Simulation summary

Task: estimate the r2SCAN result for the neutral sulfur vacancy (V_S) in TaSnS2 (space group P63/mmc) (calculated in a cell of 32 atoms).
Answer: density of states within about 0.4 eV of the Fermi level 0.304 states/eV per atom

Task: estimate the r2SCAN+SOC result for Ta2AsP (space group Imm2).
Answer: density of states within about 0.4 eV of the Fermi level 0.174 states/eV per atom

Q: What does PBEsol give for TaW3Mo2 (space group Cm)?
A: The density of states within about 0.4 eV of the Fermi level is 0.439 states/eV per atom.

Task: estimate the PBE result for germanium at the arsenic position (Ge_As) (site 1 of 2) in In3NAs2 (space group P3m1) (x_Ge = 25%).
Answer: density of states within about 0.4 eV of the Fermi level 0.193 states/eV per atom

Q: What does WC give for In substituting for Ge (7-fold site) in NaGe5 (space group P-421m) (10% In) (remark: doubtful)?
A: The density of states within about 0.4 eV of the Fermi level is 0.236 states/eV per atom.

Q: What does r2SCAN give for ordered Nb0.25Ta0.75Se2 (space group C2/m)?
A: The density of states within about 0.4 eV of the Fermi level is 0.582 states/eV per atom.

Task: estimate the r2SCAN+rVV10 result for Sb substituting for Ta in TaMoS4 (space group P-6m2) (14.3% Sb).
Answer: density of states within about 0.4 eV of the Fermi level 0.186 states/eV per atom

Task: estimate the PBE result for GaAl2H9 (space group P-3m1).
Answer: density of states within about 0.4 eV of the Fermi level 0.041 states/eV per atom